Calculated properties

compound, space group, case, method, remark, substitutional energy [eV]
TaNb2C3, #12, "O atom occupying a C lattice site (site 1 of 2), 1 in 18", HSE06 hybrid DFT, doubtful, -2.51
W3Cr, #225, "Ni atom occupying a Cr lattice site, 1 in 8", DFT (PBEsol), doubtful, 0.77